Simulation summary

Calculations on hcp Pt [P63/mmc] with LDA yield an average DOS within approximately ±0.2 eV of the Fermi level of 1.774 states/eV per atom.
Calculations on Ge3SSe2Te3 [P3m1] with rev-vdW-DF2 yield an average DOS within approximately ±0.2 eV of the Fermi level of 0.699 states/eV per atom.
With PBEsol, we obtain for HfTi2Cr2N5 [R3m] (+1.6% isotropic strain within the (0001) plane) an average DOS within approximately ±0.2 eV of the Fermi level of 0.399 states/eV per atom, a DOS spin polarization near EF of 5.53 %, a maximum local spin moment of 2.221 Bohr magnetons, a total energy per atom referenced to zero strain of 7.767 meV/atom and a mean biaxial stress (tension positive) of 8.300 GPa.
With r2SCAN, we obtain for Zr3In2Ga [P4/mmm] (-2.25% uniaxial strain along [100], other dimensions held) an average DOS within approximately ±0.2 eV of the Fermi level of 0.615 states/eV per atom, a total energy per atom referenced to zero strain of 6.410 meV/atom and a uniaxial stress (tension positive) of -4.340 GPa.
Calculations on Sc3AlO [Pm-3m] with r2SCAN yield an average DOS within approximately ±0.2 eV of the Fermi level of 0.662 states/eV per atom, an arithmetic mean of the Voigt and Reuss shear moduli of 68.80 GPa, an isotropic Young's modulus in the Voigt–Reuss–Hill (VRH) scheme of 170.6 GPa, a C11 of 193.2 GPa, a C12 of 66.98 GPa and a C44 of 72.87 GPa.
Calculations on MnFe2Sn3 [Cmmm] with r2SCAN yield an average DOS within approximately ±0.2 eV of the Fermi level of 0.600 states/eV per atom, a DOS spin polarization near EF of -12.42 % and a maximum local spin moment of 3.293 Bohr magnetons.
With PBEsol+SOC, we obtain for DyCuPb [F-43m] an average DOS within approximately ±0.2 eV of the Fermi level of 2.587 states/eV per atom, a maximum local spin moment of 4.562 Bohr magnetons and a largest single-atom μ_orb (magnitude) of 3.084 Bohr magnetons.
With BEEF-vdW, we obtain for Hf3SiO [Cmcm] (under +4.5% shear between [100] and [010]) an average DOS within approximately ±0.2 eV of the Fermi level of 0.296 states/eV per atom.
Calculations on AuLi4 [I4/m] with BEEF-vdW yield an average DOS within approximately ±0.2 eV of the Fermi level of 0.367 states/eV per atom.
With LDA, we obtain for Pd6NiBi [P4/mmm] (under uniaxial strain of -2% in the [001] direction) an average DOS within approximately ±0.2 eV of the Fermi level of 1.384 states/eV per atom, a DOS spin polarization near EF of -29.79 %, a maximum local spin moment of 0.434 Bohr magnetons, a MCA energy (positive for easy-axis anisotropy) of -0.038 meV/atom, an E_MCA/V (easy axis positive) of -0.417 MJ/m³ and an element-resolved orbital moment for the most magnetic element of 0.059 Bohr magnetons.
With PBEsol, we obtain for α-NbPd3 (-1.2% isotropic strain within the (001) plane) an average DOS within approximately ±0.2 eV of the Fermi level of 0.463 states/eV per atom, an avg. Fermi velocity vF of 4.627 10⁵ m/s, a total energy per atom referenced to zero strain of 4.619 meV/atom and a mean biaxial stress (tension positive) of -4.119 GPa.
With PBEsol, we obtain for Sc5In3 [Cmmm] an average DOS within approximately ±0.2 eV of the Fermi level of 1.339 states/eV per atom and a total energy with respect to the P4/mmm structure of -1.10 meV/atom.
Calculations on HfSc2Pt2Ag3 [Amm2] (at 5 GPa) with HSE06 yield an average DOS within approximately ±0.2 eV of the Fermi level of 0.410 states/eV per atom.
With PBEsol, we obtain for PdCo4 [I4/m] (remark: doubtful) an average DOS within approximately ±0.2 eV of the Fermi level of 1.029 states/eV per atom and a DOS spin polarization near EF of -72.16 %.
Calculations on Ta2C [I4/mcm] (lattice fixed to that of Ta2B) with vdW-DF3-opt2 yield an average DOS within approximately ±0.2 eV of the Fermi level of 0.467 states/eV per atom.
Calculations on Pd6NiAl [P4/mmm] with optPBE-vdW yield an average DOS within approximately ±0.2 eV of the Fermi level of 1.528 states/eV per atom.
Calculations on Hf3Mn2Ag [P4/mmm] (at 10 GPa) with OFR2 yield an average DOS within approximately ±0.2 eV of the Fermi level of 0.665 states/eV per atom.
Calculations on AuNiSn [P-62m] (+1.6% isotropic strain within the (11-20) plane) with LDA yield an average DOS within approximately ±0.2 eV of the Fermi level of 0.585 states/eV per atom.
With LDA, we obtain for HfZrTiSe6 [Cm] an average DOS within approximately ±0.2 eV of the Fermi level of 0.139 states/eV per atom.
Calculations on V2CrMo [P4/mmm] with HSE06 yield an average DOS within approximately ±0.2 eV of the Fermi level of 0.653 states/eV per atom and an avg. Fermi velocity vF of 6.375 10⁵ m/s.
With r²SCAN+rVV10, we obtain for HfIrIn5 [P4/mmm] an average DOS within approximately ±0.2 eV of the Fermi level of 0.405 states/eV per atom.
Calculations on PrPtPdIn [P63mc] with PBEsol yield an average DOS within approximately ±0.2 eV of the Fermi level of 2.285 states/eV per atom, a DOS spin polarization near EF of 77.83 % and a maximum local spin moment of 1.901 Bohr magnetons.
With PBEsol, we obtain for Mn4Ni5 [I4/m] an average DOS within approximately ±0.2 eV of the Fermi level of 1.688 states/eV per atom, a DOS spin polarization near EF of 3.06 % and a maximum local spin moment of 0.296 Bohr magnetons.
With HSE06, we obtain for HfTiC [P4/nmm] an average DOS within approximately ±0.2 eV of the Fermi level of 0.351 states/eV per atom.
Calculations on In4NPBi2 [P3m1] with AM05 yield an average DOS within approximately ±0.2 eV of the Fermi level of 0.403 states/eV per atom.
With HSEsol+SOC, we obtain for La2Sc2HfZrPt4 [C222] (+6.75% shear strain between [100] and [001]) an average DOS within approximately ±0.2 eV of the Fermi level of 0.777 states/eV per atom.
With HSE06, we obtain for Ti3FeS6 [R-3] an average DOS within approximately ±0.2 eV of the Fermi level of 0.264 states/eV per atom.
Calculations on La2Mn2CGe2 [C2/m] with TM (remark: doubtful: the average over energy may be far from the value at the Fermi level itself, and can even change the other way) yield an average DOS within approximately ±0.2 eV of the Fermi level of 0.911 states/eV per atom.
Calculations on Pd6AuCu [P4/mmm] with r²SCAN+SOC (remark: doubtful) yield an average DOS within approximately ±0.2 eV of the Fermi level of 1.000 states/eV per atom.
Calculations on Nb2Rh [Fmmm] with TM yield an average DOS within approximately ±0.2 eV of the Fermi level of 0.999 states/eV per atom and an avg. Fermi velocity vF of 4.262 10⁵ m/s.
With HSE06, we obtain for CrCo2PtN [P4/mmm] an average DOS within approximately ±0.2 eV of the Fermi level of 0.272 states/eV per atom, a DOS spin polarization near EF of -8.01 % and a maximum local spin moment of 2.742 Bohr magnetons.
With PBEsol, we obtain for ScPdSn [P-62m] (under uniaxial strain of +1% in the [0001] direction) an average DOS within approximately ±0.2 eV of the Fermi level of 0.340 states/eV per atom, a total energy per atom referenced to zero strain of 0.345 meV/atom and a uniaxial stress (tension positive) of 0.682 GPa.